{"formula": "TiMoN", "sg": "P3m1", "xc": "GGA-PBEsol", "remark": "without LO-TO splitting", "ω_max(Γ) [cm-1]": 600}
{"formula": "InGa2AlSb4", "sg": "Pmm2", "case": "subjected to -1.6% equibiaxial strain parallel to (001), a {001} plane of the underlying tetragonal lattice", "xc": "GGA-PBEsol", "unit-cell parameter a [Å]": 4.333, "b-axis lattice constant [Å]": 4.337, "c [Å]": 12.63}
{"formula": "ordered Cd0.2Zn0.8Se", "sg": "I-4m2", "case": "(100) surface, film thickness 8.2 Å", "xc": "GGA-PBE", "ionization potential (IP) [eV]": 5.66}
{"formula": "ReSnS2Te2", "sg": "Imm2", "xc": "GGA-PBEsol", "formation enthalpy [eV/atom]": -0.25}
{"formula": "MoWSe4", "sg": "C2/m", "xc": "PBE+D3(BJ)", "formation enthalpy [eV/atom]": -0.62}
{"formula": "LiBiCl4", "sg": "C2/m", "case": "sheet, 2 layers", "xc": "HSE", "ionization potential (IP) [eV]": 8.16}
{"formula": "dhcp palladium", "case": "(10-10) surface, film thickness 7.1 Å", "xc": "GGA-PBEsol", "surface energy σ [J m-2]": 1.78, "lab value": "Pd (fcc, Fm-3m): mean surface energy 2.1 J/m²"}
{"formula": "Ga4AlAs5", "sg": "Cm", "xc": "r²SCAN", "effective mass of electrons [m_e]": 0.06}